Computed values

[r²SCAN+SOC] LaPdSbO6 (P312), electron carriers: thermopower S with 1e+18 carriers/cm³ at 600 K = -769 μV/K, thermopower S with 1e+19 carriers/cm³ at 600 K = -571 μV/K, thermopower S with 1e+20 carriers/cm³ at 600 K = -374 μV/K, thermopower S with 1e+21 carriers/cm³ at 600 K = -186 μV/K
[HSE06+SOC] CuPt-ordered GaAlAs2, electron carriers: thermopower S with 1e+18 carriers/cm³ at 600 K = -336 μV/K, thermopower S with 1e+19 carriers/cm³ at 600 K = -190 μV/K, thermopower S with 1e+20 carriers/cm³ at 600 K = -149 μV/K
[HSE06+SOC] Li4NCl (R-3m), hole carriers: thermopower S with 1e+18 carriers/cm³ at 600 K = 719 μV/K, thermopower S with 1e+19 carriers/cm³ at 600 K = 521 μV/K, thermopower S with 1e+20 carriers/cm³ at 600 K = 323 μV/K, thermopower S with 1e+21 carriers/cm³ at 600 K = 129 μV/K
[r²SCAN+SOC] Cu2ZrSe2S (C2/m), electrons (remark: The undoped crystal's own electrons and holes change the coefficient by 10 μV/K or more up to 10¹⁸ per cm³ at 600 K and up to 10¹⁹ at 900 K, and the second set's often at heavier doping and lower temperature too. Those values hang on the gap, and on giving electrons and holes the same relaxation time. r2SCAN usually makes a gap too narrow. HSE06 gives these bands a gap of 1.15 eV): thermopower S with 1e+18 carriers/cm³ at 600 K = -543 μV/K, thermopower S with 1e+19 carriers/cm³ at 600 K = -412 μV/K, thermopower S with 1e+20 carriers/cm³ at 600 K = -221 μV/K, thermopower S with 1e+21 carriers/cm³ at 600 K = -44 μV/K
[HSE06+SOC] CaZn(SO4)2 (C2/m), electrons: thermopower S with 1e+18 carriers/cm³ at 600 K = -503 μV/K, thermopower S with 1e+19 carriers/cm³ at 600 K = -307 μV/K, thermopower S with 1e+20 carriers/cm³ at 600 K = -131 μV/K
[HSE06+SOC] SrPt3Al2 (P6/mmm), hole carriers: thermopower S with 1e+18 carriers/cm³ at 600 K = 0 μV/K, thermopower S with 1e+19 carriers/cm³ at 600 K = 0 μV/K, thermopower S with 1e+20 carriers/cm³ at 600 K = 1 μV/K, thermopower S with 1e+21 carriers/cm³ at 600 K = 4 μV/K
[HSE06+SOC] Cd5TeS4 (R3m), electrons: thermopower S with 1e+18 carriers/cm³ at 600 K = -260 μV/K, thermopower S with 1e+19 carriers/cm³ at 600 K = -163 μV/K, thermopower S with 1e+20 carriers/cm³ at 600 K = -51 μV/K
[r²SCAN+SOC] sodium tellurate(IV) (P21/c), hole carriers: thermopower S with 1e+18 carriers/cm³ at 600 K = 650 μV/K, thermopower S with 1e+19 carriers/cm³ at 600 K = 452 μV/K, thermopower S with 1e+20 carriers/cm³ at 600 K = 258 μV/K, thermopower S with 1e+21 carriers/cm³ at 600 K = 91 μV/K
[HSE06+SOC] SrCa5S6 (C2/m), electron carriers: thermopower S with 1e+18 carriers/cm³ at 600 K = -586 μV/K, thermopower S with 1e+19 carriers/cm³ at 600 K = -389 μV/K, thermopower S with 1e+20 carriers/cm³ at 600 K = -200 μV/K, thermopower S with 1e+21 carriers/cm³ at 600 K = -55 μV/K
[HSE06+SOC] ZnInGeAs3 (Cm), hole carriers: thermopower S with 1e+18 carriers/cm³ at 600 K = 194 μV/K, thermopower S with 1e+19 carriers/cm³ at 600 K = 290 μV/K, thermopower S with 1e+20 carriers/cm³ at 600 K = 145 μV/K, thermopower S with 1e+21 carriers/cm³ at 600 K = 62 μV/K
[r²SCAN+SOC] Rb2TeSe4 (C2/m), hole carriers (remark: The undoped crystal's own electrons and holes change the coefficient by 10 μV/K or more up to 10¹⁸ per cm³ at 900 K, and the second set's often at heavier doping and lower temperature too. Those values hang on the gap, and on giving electrons and holes the same relaxation time. r2SCAN usually makes a gap too narrow. HSE06 gives these bands a gap of 1.62 eV): thermopower S with 1e+18 carriers/cm³ at 600 K = 700 μV/K, thermopower S with 1e+19 carriers/cm³ at 600 K = 502 μV/K, thermopower S with 1e+20 carriers/cm³ at 600 K = 308 μV/K, thermopower S with 1e+21 carriers/cm³ at 600 K = 130 μV/K
[r²SCAN+SOC] 4H-zinc monosulfide, hole carriers: thermopower S with 1e+18 carriers/cm³ at 600 K = 667 μV/K, thermopower S with 1e+19 carriers/cm³ at 600 K = 469 μV/K, thermopower S with 1e+20 carriers/cm³ at 600 K = 275 μV/K, thermopower S with 1e+21 carriers/cm³ at 600 K = 107 μV/K
[r²SCAN+SOC] IrTaO4 (I41md), electron carriers (remark: The undoped crystal's own electrons and holes change the coefficient by 10 μV/K or more up to 10¹⁸ per cm³ at 900 K, and the second set's often at heavier doping and lower temperature too. Those values hang on the gap, and on giving electrons and holes the same relaxation time. r2SCAN usually makes a gap too narrow. HSE06 gives these bands a gap of 2.34 eV): thermopower S with 1e+18 carriers/cm³ at 600 K = -717 μV/K, thermopower S with 1e+19 carriers/cm³ at 600 K = -519 μV/K, thermopower S with 1e+20 carriers/cm³ at 600 K = -323 μV/K, thermopower S with 1e+21 carriers/cm³ at 600 K = -152 μV/K
[HSE06+SOC] CaPt3O6 (Cmmm), hole carriers: thermopower S with 1e+18 carriers/cm³ at 600 K = 710 μV/K, thermopower S with 1e+19 carriers/cm³ at 600 K = 512 μV/K, thermopower S with 1e+20 carriers/cm³ at 600 K = 312 μV/K, thermopower S with 1e+21 carriers/cm³ at 600 K = 98 μV/K
[r²SCAN+SOC] K3Ta3O6(BO3)2 (P-62m), electron carriers: thermopower S with 1e+18 carriers/cm³ at 600 K = -551 μV/K, thermopower S with 1e+19 carriers/cm³ at 600 K = -356 μV/K, thermopower S with 1e+20 carriers/cm³ at 600 K = -182 μV/K, thermopower S with 1e+21 carriers/cm³ at 600 K = -74 μV/K
[r²SCAN+SOC] Zn3(AsO4)2·8H2O (C2/m), electrons: thermopower S with 1e+18 carriers/cm³ at 600 K = -478 μV/K, thermopower S with 1e+19 carriers/cm³ at 600 K = -283 μV/K, thermopower S with 1e+20 carriers/cm³ at 600 K = -113 μV/K